First-principles data

Q: What does WC give for Sc2TaNbO8 (P2) (P2 order with 50% unlike pairs) (remark: doubtful: it includes the strain energy of another functional's geometry)?
A: The energy per atom referenced to the P2-ordered phase with 75% unlike pairs is 49.23 meV/atom.